1. InGa$_5$Sb$_4$As$_2$ in P1: GGA-PBEsol V/N 27 Å^3/atom
2. α-NaFeO2-type SrHfN$_2$ in R$\bar{3}$m, -2% biaxial strain parallel to (0001): SCAN V/N 14 Å^3/atom
3. YAuZnAl$_2$ in I4mm: GGA-PBEsol resistivity ρ at 300 K 15 μΩ-cm
4. half-Heusler ZrIrAs in F$\bar{4}$3m: r²SCAN length of lattice vector a 6.124 Å, calculated density 10.37 g/cm^3, mean nearest-neighbour distance 2.652 Å, average distance d$_{avg}$ from Zr to the 4 nearest atoms 2.652 Å